Computed values

HfO<sub>6</sub>Pb<sub>2</sub>Ti (space group #8), neutral O monovacancy (VO) (site 2 of 4), 30-site supercell by PBEsol0 (remark: doubtful) => theoretical largest E<sub>g</sub> near the Fermi energy 2.217 eV